Computed values

Calculations on YPdP (P63/mmc) (+1% biaxial strain in the (0001) plane) with HSE06 hybrid DFT yield a lowest ω_opt(Γ) (< 0 if imaginary) of 14.46 cm-1.
Calculations on Zr3S4Te2 (P-3m1) (+1% biaxial strain in the (0001) plane) with rVV10 yield a lowest ω_opt(Γ) (< 0 if imaginary) of 19.09 cm-1.